## Ba2Ag6In (P-3m1)
PBEsol results
remark: without LO-TO splitting
top zone-centre optical mode: 133 cm⁻¹

## monoclinic AgCdInSe3 (#8)
PBEsol results
remark: without LO-TO splitting
top zone-centre optical mode: 217 cm⁻¹

## orthorhombic CaY2Au2CuIn3 (#38)
PBEsol results
remark: without LO-TO splitting
top zone-centre optical mode: 198 cm⁻¹

## InAl3N2P2 (P3m1)
r2SCAN results
remark: without LO-TO splitting
top zone-centre optical mode: 707 cm⁻¹

## tetragonal Fe5Ir (#123)
PET-OMat-S (machine-learned potential) results
remark: without LO-TO splitting
top zone-centre optical mode: 294 cm⁻¹

## tetragonal Au3Ag2 (#83)
EAM (force field) results
remark: without LO-TO splitting
top zone-centre optical mode: 160 cm⁻¹

## rhombohedral AuSn2Sb (#160)
PBEsol results
remark: without LO-TO splitting
top zone-centre optical mode: 126 cm⁻¹

## trigonal Ti3TaSn2 (#164)
PBEsol results
remark: without LO-TO splitting
top zone-centre optical mode: 275 cm⁻¹

## rhombohedral ScSnO2 (#166)
PBEsol results
remark: without LO-TO splitting
top zone-centre optical mode: 574 cm⁻¹

## monoclinic Ta3Mo8 (#12)
PBEsol results
remark: without LO-TO splitting
top zone-centre optical mode: 260 cm⁻¹

## RhCoCuAl3 (Amm2)
PBEsol results
remark: without LO-TO splitting
top zone-centre optical mode: 359 cm⁻¹

## ScMnPt2 (I4/mmm)
PBEsol results
remark: without LO-TO splitting
top zone-centre optical mode: 270 cm⁻¹